Simulation summary

We ran LAK on anti-CdI2-type Ta2C and found that its DOS near E_F (about ±0.2 eV) is 0.208 states/eV per atom and its average Fermi velocity is 5.526 10⁵ m/s.
When CuZnSe2 (space group R3m, #160) is calculated with PW91, the DOS near E_F (about ±0.2 eV) is 0.493 states/eV per atom and the average Fermi velocity is 4.424 10⁵ m/s.
We ran DFT-LDA on SnP2 (space group P21/m) (remark: doubtful) and found that its DOS near E_F (about ±0.2 eV) is 0.150 states/eV per atom.
We ran r²SCAN on breithauptite (NiSb) (space group P63/mmc) (+2% uniaxial strain along [0001], other dimensions held) and found that its DOS near E_F (about ±0.2 eV) is 0.450 states/eV per atom, its average Fermi velocity is 6.676 10⁵ m/s, its strain energy is 3.591 meV/atom and its uniaxial tensile stress (negative in compression) is 3.599 GPa.